First-principles data

zinc blende InAs (space group F-43m), substitutional Zr on the In site (Zr_{In}), using elemental reference phases for the atomic chemical potentials / r2SCAN+rVV10 with HSE06 band edges (remark: not checked against measurements) / formation energy with Fermi level in mid gap: -0.62 eV / most stable charge with Fermi level in mid gap: 1 e
Ti2 adsorbed on clean wurtzite ZnO(10-10), most stable isomer identified, with any surface reaction / HSE06+D3(BJ)//r2SCAN+rVV10 (remark: the same calculation in r2SCAN+rVV10 missed its lab check; may include a change of the surface itself; it reacts with the surface, and a lower structure may well be missing; the program warned about an electronic state) / binding energy per atom against isolated adatoms (positive if bound): 0.54 eV / binding energy per atom against free atoms (positive if bound): 6.89 eV